| Compound | Symmetry | Case | Theory | Remark | Result | experiment |
|---|---|---|---|---|---|---|
| PdNiGeSi (110) | Pmm2, orthorhombic | 9.3 Å film | PBEsol | - | surface energy 0.91 J/m² | - |
| LiNbO3-type zinc metagermanate (11-20) | R3c, rhombohedral | 7.6 Å film | PBE | - | surface energy 0.86 J/m² | - |
| GeBi2Te4 | R3m | Sn substituting for Bi (site 1 of 2), under -1.5% of biaxial strain in the (0001) plane (on the ordered crystal's own axes), 1 in 8 | rVV10 | - | computed ε(lowest unoccupied) − ε(highest occupied) 0.000 eV | - |
| cotunnite (lead(II) chloride) | - | - | LDA | - | computed band gap 3.60 eV | band gap 4.88 eV (orthorhombic, 298 K) |
| tetragonal STO | I4/mcm, tetragonal | - | r2SCAN | - | density 5.087 g/cm^3; mean NN distance 2.103 Å; cell length a 5.528 Å; unit-cell parameter c 7.840 Å; avg. distance from Sr to its 8 NNs 2.721 Å | a = 5.51, c = 7.798 Å (tetragonal, below 105 K); SrTiO3 (Pm-3m): density 5.13 g/cm³ (specific gravity) |
| InGaSe2 | Cm, monoclinic | sheet, 4 layers | r2SCAN+D3(BJ) | - | cleavage energy E_cl 0.37 J/m² | - |
| BaMg2P2 | P-3m1, trigonal | Mg-site Cu (Cu_Mg), 1 in 12 | TPSS | doubtful: it includes the strain energy of another functional's geometry | substitutional energy 2.39 eV | - |
| SnGeSSe | Pmc21, orthorhombic | sheet, 3 layers | GLLB-SC | - | CBM effective mass 0.53 m0 | - |
| Si5Ge3 | P-43m, cubic | - | revPBE | - | heat of formation 0.03 eV atom⁻¹ | - |
| V2RuCoGe2 (100) | Pmn21, orthorhombic | 5.7 Å film | r2SCAN | - | electron work function 4.58 eV | - |
| TiSiO4 | Cmmm | (010) surface, 6.4 Å film | PBE | - | mean NN distance 1.798 Å; slab thickness between the outermost nuclei 5.742 Å; separation of the closest pair of atoms 1.695 Å | - |
| CdBiS2Br (110) | C2/m, monoclinic | 7.8 Å film | PBE | - | surface energy 0.22 J/m² | - |